Compound	System	Method	Remark	P_ion (formal charges) [μC/cm2]
8-formula-unit perovskite CaTiO3 supercell with 1 Bi_Ca and 1 K_Ca	most favourable arrangement found, vanishing stress tensor, Pmm2, pseudocubic setting with a ≤ b ≤ c	r2SCAN+rVV10	not checked against measurements; the perovskite cell's tilts and polarity may come from its cation order; functionals give different space groups; the cell is polar, so this may be a frozen ferroelectric's response; includes local shifts around the defects	36.5
perovskite (KTaO3)_8 containing 6 substitutional Nb at Ta positions	Cm structure, one quasi-random supercell, no external stress, pseudo-cubic axes a, b, c from shortest to longest	GGA-PBEsol	not checked against measurements; the cell is polar, so this may be a frozen ferroelectric's response; one mode may be slightly unstable; the soft mode is very sensitive to the pseudopotentials; includes local shifts around the defects	20.3
CaTiO3/CaZrO3 superlattice (perovskite structure, (001) orientation)	alternating 1 and 1 cation layers, zero stress, space group P21, pseudocubic axes with a ≤ b	r2SCAN+rVV10	not checked against measurements; the cell is polar, so this may be a frozen ferroelectric's response	6.5
rutile TiO2 with 1 Ti replaced by Lu and 1 interstitial hydrogen in a supercell of 16 formula units	lowest-energy configuration found, relaxed to zero stress, space group P1, parent rutile axes with a ≤ b	r2SCAN+rVV10	not checked against measurements; the rutile cell can't hold a distortion that may lower it; the cell is polar, so this may be a frozen ferroelectric's response; undoped rutile TiO2 comes out much too soft; includes local shifts around the defects	6.2
SrZrO3-based perovskite alloy with 1 Ga on the Zr sublattice and 1 F on the O sublattice per 8 formula units	lowest-energy configuration found, zero stress, space group P1, pseudocubic axes with a ≤ b ≤ c	r2SCAN+rVV10	not checked against measurements; the cell is polar, so this may be a frozen ferroelectric's response; includes local shifts around the defects	1.5
perovskite-phase BaZrO3 with 2 indium substituted for zirconium and 1 oxygen vacancy for every 8 formula units	most favourable arrangement found, vanishing stress tensor, Pmm2, pseudocubic setting with a ≤ b ≤ c	GGA-PBEsol	not checked against measurements; the cell is polar, so this may be a frozen ferroelectric's response; includes local shifts around the defects	2.4
Sr4Ti3O10 in the Ruddlesden-Popper structure with 2 substitutional Pb on the Sr sublattice per 2-formula-unit cell	most stable configuration found, zero-stress relaxation, SG P-1, axes a ≤ b as in the ideal Ruddlesden-Popper cell	LDA	not checked against measurements; functionals disagree on whether it's polar; includes local shifts around the defects	0.0
perovskite modification of RbNbO3	stress-free, space group Amm2, pseudocubic axes a ≤ b ≤ c	r2SCAN+rVV10	not checked against measurements; the perovskite cell is probably only metastable; the soft mode is very sensitive to the pseudopotentials; the cell is polar, so this may be a frozen ferroelectric's response; one mode may be slightly unstable	31.6
rutile TiO2 with 1 Ti replaced by Sr and 1 oxygen vacancy in a supercell of 12 formula units	lowest-energy configuration found, relaxed to zero stress, space group P1, parent rutile axes with a ≤ b	r2SCAN+rVV10	not checked against measurements; the rutile cell is probably only metastable; the rutile cell is partly reconstructed; the rutile cell can't hold a distortion that may lower it; the cell is polar, so this may be a frozen ferroelectric's response; undoped rutile TiO2 comes out much too soft; includes local shifts around the defects	53.1